Calculated properties

Crystal  Space group  Case  Functional  Remark  Surface formation energy [J/m²]
Ga4AlP4Sb(010) surface  Cm, no. 8  5.9 Å film  PBEsol  -  0.83
YScPd4Sn2(11-20) surface  R-3m, no. 166  11.6 Å film  HSE06  doubtful: it includes the strain energy of another functional's geometry  1.17
Ti2MoC3(001) surface  Pnma, no. 62  4.6 Å film  r²SCAN  -  3.59
BaCoRhGe2(100) surface  I-4m2, no. 119  6.1 Å film  PET-OMat-S (machine-learned potential)  -  1.01
tetragonal rutile stannic oxide(101) surface  -  5.3 Å film  r²SCAN  -  1.64
La2ZnVO6(11-20) surface  R-3, no. 148  5.6 Å film  HSE06  -  0.73
Nb2WRuO8(010) surface  Cmmm, no. 65  6.9 Å film  r2SCAN+rVV10  -  1.43
Ag4Al(110) surface  I4/m, no. 87  9.0 Å film  HSE06  doubtful: it includes the strain energy of another functional's geometry  1.03
Ti2TaGe(110) surface  P4/mmm, no. 123  7.0 Å film  PBEsol  -  2.00
In2Ga2PSb3(11-20) surface  R-3m, no. 166  9.9 Å film  PBEsol  -  0.59
Pd3Ni(100) surface  I4/mmm, no. 139  7.6 Å film  PBEsol  -  1.99
FrPbBi(100) surface  Imm2, no. 44  10.3 Å film  HSE06  -  0.12
Ti3NiS6  R-3  (11-20) surface, 8.6 Å film  PBEsol  -  0.74
BaCuAs  I41md  (110) surface, 4.7 Å film  rev-vdW-DF2  doubtful: it includes the strain energy of another functional's geometry  0.72
FeCo8Ni3(10-10) surface  P-31m, no. 162  7.4 Å film  r²SCAN  -  2.61
NbNi(110) surface  P4/mmm, no. 123  5.7 Å film  HISS+SOC  doubtful: it includes the strain energy of another functional's geometry  2.44